DFT results

Task: estimate the LDA on r2SCAN geometries result for the antiphase boundary on (110) in AlSb (space group F-43m) (after sliding sideways from the ideal structure, with 2×10²⁰ free electrons per cm³) (remark: not checked against measurements).
Answer: fault energy 407 mJ/m²

Q: What does DFT-HSE06 give for a Si dangling bond (backed by three O) with added H near the interface of SiO2 on Si(001) (model 4) (3.8 angstroms inside the SiO₂ (amorphous) from interface 1) (remark: one site in one model; a lower structure may be missing; this method missed its lab check)?
A: The binding energy (positive if bound) relative to interstitial H 4.5 Å into the amorphous SiO2 (Fermi level at the VBM of Si) is 1.15 eV, the binding energy (positive if bound) relative to interstitial H 4.5 Å into the amorphous SiO2 (Fermi level at mid-gap of Si) is 2.27 eV and the binding energy (positive if bound) relative to interstitial H 4.5 Å into the amorphous SiO2 (Fermi level at the CBM of Si) is 3.40 eV.

Task: estimate the optB88-vdW//rev-vdW-DF2 result for SiH3SiH adsorbed on Si-terminated NiSi2(111) (remark: the same calculation in rev-vdW-DF2 missed its lab check).
Answer: formation energy (against SiH4(g) and H2(g)) -0.44 eV

Q: What does harmonic transition-state theory on RPBE//rev-vdW-DF2 give for fluorine transfer to the surface (SiF₄* → SiF₃* + F*) on tetragonal MoSi₂(112) with Si termination and an initial Si adatom density of 7.3 nm⁻² (surface cell area 1.24 nm²) (remark: the surface itself rearranges; the layer rearranges into a lower form than its reference; the search may have missed a lower arrangement of the layer)?
A: The log10 of the backward rate constant in s⁻¹ (300 °C, per site at unit coverages) is -0.5.

Q: What does DFT-HSE06 give for the Mo_Hf defect in m-HfO₂ (charge 0, spin 1, about C1 symmetry, nucleus: Hf with 7 O at 2.04 to 2.24 Å, 3.41 Å from the atom with the most spin)?
A: The net spin on the atom (in its Voronoi cell) is 0.001 electrons and the net d spin on the atom (in its PAW sphere) is 0.001 electrons.

Task: estimate the ωB97M-V//ωB97X-D3(BJ) result for the electron-induced dipolar dissociation of gaseous ReO₂F₃ into F⁻ and ReO₂F₂⁺ (remark: not checked against measurements).
Answer: thermochemical threshold energy at 0 K 10.11 eV

Q: What does r2SCAN+rVV10//rev-vdW-DF2 give for MoH2Cp2 adsorbed on Mo(321) (remark: the same calculation in rev-vdW-DF2 missed its lab check)?
A: The adsorption energy (negative if bound) is -5.07 eV and the formation energy (against Mo(s), CH4(g) and H2(g)) is 8.11 eV.

Task: estimate the LAK + defect scattering theory result for off-center substitutional H at the Si site in niobium silicide NbSi₂ (space group P6₂22, hexagonal) (remark: not checked against measurements; another form has nearly the same energy).
Answer: residual resistivity in the dilute limit (averaged over directions) 41.7 μΩ cm per at.%

Task: estimate the ωB97M-V/SMD//B3LYP-D4 result for the Si–C bond-breaking reaction of Si(CH₂SiH₃)(OH)₂-CH₂SiH₃ (a cluster modeling SiC or SiCO) with OH⁻ in water (plus 3 explicit H2O, etchant conc. 1 M, proceeding associatively) (remark: this method missed its lab check).
Answer: Gibbs energy barrier at 25 °C (largest rise from the reactants or any minimum reached first) 110.8 kJ/mol, log10 of the Eyring rate per bond in s⁻¹ (25 °C, 1 mol/L of etchant) -6.6 and log10 of the second-order Eyring rate constant per bond in L mol⁻¹ s⁻¹ (25 °C, dilute limit) -5.1

Q: What does RPBE//rev-vdW-DF2 give for adsorbed NH₂ on Ru(0001) (remark: the same calculation in rev-vdW-DF2 missed its lab check)?
A: The formation energy (against NH3(g) and H2(g)) is -0.18 eV.

Task: estimate the HSE06 on r2SCAN geometries result for Si₃Ge (P-4m2) doped to a level of 7.5×10²⁰/cm³ by replacing 2.08% of its Si with P (ordered alloy, periodic array of neutral dopants, site beside 4 Si, at the undoped r2SCAN lattice, site symmetry -42m, no spin-orbit coupling) (remark: this method missed its lab check; another form is close in energy, and other methods may prefer it).
Answer: theoretical change in the band gap (undoped host with as many electrons in jellium) -0.038 eV

Q: What does ωB97X-D3(BJ) give for the homogeneous gas reaction in which AlH(CH₃)₂ and Al(C₂H₅)₃ swap ligands to yield AlH(C₂H₅)(CH₃) and Al(C₂H₅)₂(CH₃)?
A: The Al-C distance (reacting bond in the first reactant) is 1.95 Å, the Al-C Mayer bond order (reacting bond in the first reactant) is 1.06, the Hirshfeld charge on the Al in the first reactant is 0.55 e, the Al-C distance (reacting bond in the second reactant) is 1.96 Å, the Al-C Mayer bond order (reacting bond in the second reactant) is 1.03 and the Hirshfeld charge on the Al in the second reactant is 0.57 e.

Task: estimate the PBE0-D3(BJ)//ωB97X-D3(BJ) result for dissociative electron ionisation of an isolated WHCl₃ molecule giving neutral WCl₃, H⁺ and 2 outgoing electrons (remark: not checked against measurements).
Answer: thermochemical threshold energy at 0 K 16.36 eV

Task: estimate the r2SCAN+rVV10 result for a single Au atom adsorbed on the H-passivated Si(100)-2×1 surface with one H per dimer atom.
Answer: distance to the nearest Si atom (at the easiest hop's saddle) 2.45 Å, height above the clean surface's outermost atom (at the easiest hop's saddle) 0.10 Å, Bader charge (at the easiest hop's saddle) -0.58 e and magnitude of its Hirshfeld spin moment (at the easiest hop's saddle) 0.43 μB

Q: What does r2SCAN on r2SCAN+rVV10 geometries give for the reaction Si-O + H2O → Si-OH + H-O of one molecule with one Si-O bond in methyl-terminated OSG (SiCOH) with Me/Si ≈ 0.67 (Si₂₇C₁₈O₄₅H₅₄ cell) (single typical site: bond length 1.63 Å, Si under attack with 3 O and 1 C neighbors, departing O with 2 Si neighbors and a bond angle of 145°) (remark: barely checked against measurements; the glass is a bond-switching model; probably about 0.2 eV too low, to judge by coupled cluster on molecules)?
A: The transition-state energy (relative to the free gas and the empty glass) is 1.55 eV and the activation barrier (from the molecule's lowest state beside the bond) is 1.86 eV.

Task: estimate the ωB97M-V/SMD//B3LYP-D4 result for aq. HO₂⁻ oxidation of SiF₃-SnH₃ (Si-Sn bond, cluster model for SiGeSn) (3 additional explicit water molecules, 1 M etchant, stepwise oxidation) (remark: this method missed its lab check).
Answer: electronic energy of the fourth transition state relative to the separated reactants (H transfer) -111.7 kJ/mol, electronic energy of the fourth intermediate relative to the separated reactants (with the bond broken and a new group on the center) -111.3 kJ/mol, electronic energy of the fifth transition state relative to the separated reactants (H transfer) -95.6 kJ/mol, electronic energy of the fifth intermediate relative to the separated reactants (with the bond broken and a new group on the center) -111.4 kJ/mol, electronic energy of the sixth transition state relative to the separated reactants (Si-Sn forms) -91.6 kJ/mol and electronic energy of the sixth intermediate relative to the separated reactants (adduct) -110.1 kJ/mol